Simulation summary

In-site-doped InAs (F-43m) with 2.8×10²⁰ Al atoms per cm³ (1.56% of that sublattice), periodic array of neutral dopants, at the undoped r2SCAN+rVV10 lattice, site symmetry -43m by DFT (r2SCAN) (remark: not checked against measurements) → mean nearest-neighbor distance of Al 2.486 Å, displacement of Al from the lattice site 0.00 Å, mean nearest-neighbor distance of the replaced atom in the undoped host 2.634 Å